Simulation summary

Task: estimate the DFT-PBEsol result for gamma-tin(II) fluoride [P41212, No. 92].
Answer: density 4.991 g/cm³, mean distance to the nearest neighbour 2.127 Å, lattice constant c 8.183 Å and shortest distance from Sn to another atom 2.127 Å
Experimentally, SnF2 (monoclinic, C2/c) has a density of 4.8749 g/cm³ (single crystal, 293 K, buoyancy).

Task: estimate the MACE-MPA-0 (machine-learned potential) result for Au5Cu3Sn8 [C2/m, No. 12] (remark: without LO-TO splitting).
Answer: top optical phonon 178 cm⁻¹

Q: What does DFT-PBE give for BaPd2As2 [C2/m] (on the lattice of BaNi2As2)?
A: The density of states within about 0.2 eV of the Fermi level is 0.773 states/eV per atom.

Q: What does PBE+D3(BJ) give for TaMoS4 [P-3m1, No. 164] ((10-10)-plane biaxial strain: +1.6%)?
A: The volume is 18.5 Å³ per atom.